DFT results

[DFT (PBEsol)] thallium copper hafnium sulfide (TlCuHfS3) (Cmcm, orthorhombic), Bi_Hf center, 1 in 6: substitution energy = 4.66 eV
[DFT-LDA] GeSi3 (Pm), P substituting for Ge (next to 4 Si), 1 in 8 (remark: doubtful: it includes the strain energy of another functional's geometry): substitution energy = 0.05 eV
[optPBE-vdW] MgY6Ru5 (C2/m), Ag substituting for Ru (site 3 of 3), 1 in 10 (remark: doubtful: it includes the strain energy of another functional's geometry): substitution energy = -0.28 eV
[SOGGA] Sc-Rh-Ni-Zn compound Sc4RhNi2Zn (R-3m, rhombohedral), Ag_Rh center, 1 in 4: substitution energy = 1.61 eV
[DFT (PBEsol)] C14 Laves phase Mg2Ba, Sr_Ba center, 1 in 12: substitution energy = 0.02 eV
[r2SCAN meta-GGA] calcium lanthanum silver fluoride (Ca2LaAgF8) (I4/mmm, tetragonal), Sr_Ca center, 1 in 4: substitution energy = -0.02 eV
[MACE-MPA-0 (machine-learned potential)] lead tin selenide (Pb2SnSe3) (P2/m, monoclinic), S_Se center (site 3 of 4), 1 in 12: substitution energy = 0.07 eV
[r²SCAN-L] ordered Hf0.5Ti3.5CN (Pmm2, orthorhombic), P_C center (site 2 of 2), 1 in 8 (remark: doubtful: it includes the strain energy of another functional's geometry): substitution energy = 0.66 eV
[r²SCAN+SOC] Mg-Au-Ag compound Mg2AuAg (P4/mmm, tetragonal), Ca_Mg center, 1 in 16: substitution energy = 0.13 eV
[r²SCAN+D3(BJ)] OsOCl2 (Immm, orthorhombic), N_O center, 1 in 9 (remark: doubtful): substitution energy = 1.78 eV
[r2SCAN meta-GGA] Ti-In compound Ti2In5 (P4/mbm, tetragonal), Nb_Ti center, 1 in 8: substitution energy = 0.23 eV
[r²SCAN+SOC] Hf6RuIn2 (P-62m), Ga substituting for In, 1 in 6 (remark: doubtful: it includes the strain energy of another functional's geometry): substitution energy = -0.53 eV
[DFT (PBEsol)] ordered Ga0.2Al0.8P0.8As0.2 (I-4, tetragonal), Si_P center, 1 in 16: substitution energy = 2.45 eV
[r2SCAN meta-GGA] barium platinum arsenide (BaPt2As2) (I4/mmm, tetragonal), Ge_As center, 1 in 10: substitution energy = 0.19 eV
[r²SCAN+rVV10] scandium nickel germanide (ScNi9Ge2) (P4/mmm, tetragonal), Sn_Ge center, 1 in 8: substitution energy = 0.56 eV
[optB88-vdW] Sn2TaS2Se4 (P3m1, trigonal), Cl_S center (next to 3 Ta), 1 in 8 (remark: doubtful: it includes the strain energy of another functional's geometry): substitution energy = -0.69 eV